With PBEsol, we obtain for monoclinic Ga₃AlN₂As₂ (space group Cm, No. 8) (cell parameters taken from Ga₃AlN₂P₂) a calculated Eg of 0.0 eV.
With LDA, we obtain for trigonal BiGa₂N₃ (space group P3m1, No. 156) (remark: doubtful: the gap is so narrow that the bands may be crossed or inverted) a calculated Eg of 0.0 eV.
With WC, we obtain for cubic AgAu₂In (space group F4̄3m, No. 216) a calculated Eg of 0.0 eV.
With HSEsol, we obtain for rhombohedral YSc₂In₂N₅ (space group R3m, No. 160) a calculated Eg of 2.3 eV.
With BLYP, we obtain for an isolated sheet of ZrPtSe₄ a calculated Eg of 0.2 eV.
With WC, we obtain for tetragonal FePtNi₆ (space group P4/mmm, No. 123) (under biaxial strain of -4.5% in the (001) plane) a calculated Eg of 0.0 eV.
With HSE03, we obtain for a sheet of GeTe (-0.5% biaxial strain in its plane) a calculated Eg of 0.6 eV.
With LAK, we obtain for hexagonal tantalum mononitride (space group P6₃/mmc, No. 194) (cell parameters taken from MoN) a calculated Eg of 0.0 eV. As measured, unstrained TaN (ε, hexagonal, P-62m) has a band gap of 0 eV (a metal, no gap).